Calculated properties

According to PBEsol, KNaSbNbO6 (F-43m) has a mean electron effective mass of 0.35 electron masses.

According to PBEsol, ordered Sn$_{0.25}$Ge$_{0.25}$Si$_{0.5}$O$_2$ (Pm) has a mean electron effective mass of 0.33 electron masses.

According to revPBE, ordered AlAs$_{0.5}$Sb$_{0.5}$ (P$\bar{4}$m2) (+1% (001) biaxial strain) has a mean electron effective mass of 0.10 electron masses.

At the PBE level, Al$_2$BaHfO$_6$ (R32) shows a mean electron effective mass of 0.55 electron masses.